Computed values

| compound | case | functional | remark | C_Q (e²qQ/h) of ¹⁷O [MHz] | electric field gradient asymmetry parameter |
|---|---|---|---|---|---|
| a-InGaZnO₄ (cooling rate 3 K/ps) | O atom (bonded to 1 In and 2 Ga; to 2 In and 2 Ga without the defect; 2.63 Å from the defect) at an O vacancy (charge +2; the missing O was bonded to 3 In; nearest metals In at 2.3 Å, In at 2.6 Å, In at 2.7 Å, Ga at 2.8 Å and Ga at 3.1 Å) | r2SCAN meta-GGA | such values missed their lab check; a learned potential made the glass | 4.11 | 0.49 |